{"formula": "V-Co-Rh-Cu compound VCoRhCu", "sg": "F-43m", "xc": "DFT (r2SCAN)", "electrons per atom (filled shells, V 3d)": 3.9, "band centre from the Fermi level (filled shells, V 3d) [eV]": -2.35, "electrons per atom (filled shells, Co 3d)": 7.8, "band centre from the Fermi level (filled shells, Co 3d) [eV]": -2.17, "electrons per atom (filled shells, Rh 4d)": 8.3, "band centre from the Fermi level (filled shells, Rh 4d) [eV]": -3.26}
{"formula": "PdPt3Ge4 (palladium platinum germanide)", "sg": "Pm", "xc": "DFT (r2SCAN)", "electrons per atom (filled shells, Pd 4d)": 9.2, "band centre from the Fermi level (filled shells, Pd 4d) [eV]": -4.06, "electrons per atom (filled shells, Pt 5d)": 8.9, "band centre from the Fermi level (filled shells, Pt 5d) [eV]": -4.33, "electrons per atom (filled shells, Ge 4s)": 1.5, "band centre from the Fermi level (filled shells, Ge 4s) [eV]": -9.34}
{"formula": "Ag-Au-Zn compound Ag6AuZn", "sg": "Amm2", "xc": "DFT (r2SCAN)", "electrons per atom (filled shells, Ag 4d)": 9.9, "band centre from the Fermi level (filled shells, Ag 4d) [eV]": -4.83, "electrons per atom (filled shells, Au 5d)": 9.8, "band centre from the Fermi level (filled shells, Au 5d) [eV]": -4.49, "electrons per atom (filled shells, Zn 3d)": 10, "band centre from the Fermi level (filled shells, Zn 3d) [eV]": -7.61}
{"formula": "MgHf4GaC2 (magnesium hafnium gallium carbide)", "sg": "P-6m2", "xc": "DFT (r2SCAN)", "electrons per atom (filled shells, Hf 5d)": 2.9, "band centre from the Fermi level (filled shells, Hf 5d) [eV]": -2.51, "electrons per atom (filled shells, Ga 4s)": 1.2, "band centre from the Fermi level (filled shells, Ga 4s) [eV]": -5.86, "electrons per atom (filled shells, Ga 4p)": 2.2, "band centre from the Fermi level (filled shells, Ga 4p) [eV]": -2.17}